formula & space group & method & m$_e$* [mₑ] \\
\hline
AgHg$_2$InS$_4$ & I$\bar{4}$2m & r2SCAN+rVV10 & 0.06 \\
CdIn$_4$P$_4$S & R3m & r2SCAN+rVV10 & 0.10 \\
CsTlSn$_2$F$_6$ & Amm2 & r2SCAN+rVV10 & 0.89 \\
C4H7CdIN2OS2 & P21/c & r2SCAN+rVV10 & 3.70 \\
Ca$_2$MnN$_3$ & P$\bar{1}$ & r2SCAN & 2.40 \\
BF$_3$ (trifluoroborane) & P2$_1$/c & r2SCAN+rVV10 & 0.66 \\
RbSnSbTe3 & P21/m & r2SCAN+rVV10 & 0.39 \\
Rb2 S1 Se3 U1 & #71 & r2SCAN+rVV10 & 2.40 \\
RbNaMg2P2 & P4mm & r2SCAN+rVV10 & 0.25 \\
SrYAuTe3 & P21/m & r2SCAN+rVV10 & 0.37 \\
Tl$_2$HfBr$_4$F$_2$ & C2/m & r2SCAN+rVV10 & 1.20 \\
NaLuMo$_2$O$_8$ & I$\bar{4}$ & r2SCAN & 2.20 \\
InTa3O9 & Pnma & r2SCAN & 1.50 \\
MgNiF$_5$ & P2$_1$/c & r2SCAN+U & 11.00 \\
SrCaMgSbAs & Cmc21 & r2SCAN+rVV10 & 0.38 \\
Rb$_2$LiLuBr$_6$ & Fm$\bar{3}$m & r2SCAN+rVV10 & 1.50 \\